Simulation summary

Within HISS, Cu on In's site with added H near the interface of amorphous Al2O3 on bixbyite In2O3(001) (3.7 Å into the bixbyite In2O3 from interface 1) (remark: one site in one model; one charge is only metastable; the same calculation in HSE06 missed its lab check) is found to have a transition level above valence band of bixbyite In2O3 (0/-1) of 3.95 eV.